DFT results

* RbCuF4 [P21/c, monoclinic]: r²SCAN shifted to the HSE06 gap refractive index along the a axis at 589 nm 1.78, index of refraction at 589 nm for light polarized perpendicular to the ab-plane 2.03, refractive index n_b at 589 nm 2.13
* Zr2RhGe2 [C2/m]: r2SCAN ρλ product along the least favorable axis 28.4 ×10⁻¹⁶ Ω m²
* Ti5Zn4Al [P4/mmm, tetragonal]: r2SCAN log-log slope of magnetic moment versus volume 0.79, bulk modulus 116 GPa
* Na8GeSi6O18 [R-3m]: r2SCAN in-plane (ab) hole effective mass 8.2 m_0, hole mass parallel to the c-axis 14 m_0
* CaCuMnTe3 [P21/m, monoclinic]: r²SCAN+rVV10 average Ca Bader charge 1.45 e, average Cu Bader charge 0.11 e, average Mn Bader charge 0.99 e, average Te Bader charge -0.85 e
* Sc2Rh5B2Sb [P4/mbm, tetragonal]: r2SCAN ρλ product along the least favorable axis 56.8 ×10⁻¹⁶ Ω m²
* Hf2ZrInC [P4/mmm, tetragonal]: r2SCAN enthalpy of formation -0.58 eV per atom
* HfTi2Ni4As4 [Pm, monoclinic]: r2SCAN enthalpy of formation -0.76 eV per atom
* In2SnSiP4 [Fmm2]: r2SCAN N(E_F) with SOC 0.06 per eV per atom
* Na8CeSi6O18 [R-3m, rhombohedral]: r²SCAN with spin–orbit coupling spin splitting ΔE_VB 0.00 meV, spin-splitting coefficient α_VB 0.00 eV Å, spin splitting Δ_CB 0.00 meV, conduction band spin splitting parameter α_c 0.00 eV Å
* BaMgGe [P4/nmm]: r2SCAN dip position in the reflection spectrum 440 nm, dip reflectivity R_dip 46 %
* PdPBr3 [C2/m, monoclinic]: r²SCAN+rVV10 energy above hull (E_hull) 0.0 meV atom⁻¹, atomisation energy per atom 2.92 eV per atom, calculated density 4.21 g cm⁻³